{"formula": "Ru diffusion along the Σ5 (001) twist grain boundary in fcc Rh", "xc": "RPBE", "remark": "the same calculation in r2SCAN missed its lab check", "Q along [-130] (formation + migration) [eV]": 1.90}
{"formula": "Pd diffusion along the Σ7 (21-30)[0001] symmetric tilt grain boundary in hcp Ru", "xc": "RPBE", "remark": "the same calculation in r2SCAN missed its lab check", "Q along [0001] (formation + migration) [eV]": 2.96, "Q along [4-510] (formation + migration) [eV]": 3.65}
{"formula": "diffusion of W along the Σ11 (113)[1-10] symmetric tilt GB in fcc Ir", "xc": "RPBE", "remark": "the same calculation in r2SCAN missed its lab check", "Q along [1-10] (formation + migration) [eV]": 2.75, "Q along [33-2] (formation + migration) [eV]": 4.04, "activation energy in the easiest direction minus the bulk value [eV]": -1.83, "Q_gb,min − Q_bulk + E_seg [eV]": -1.88}